First-principles data

RhLi₄H₄ (I4/m), Pd_Rh defect, substitution level 1/4 by r2SCAN → density of states within about 0.4 eV of the Fermi level 0.114 states/eV per atom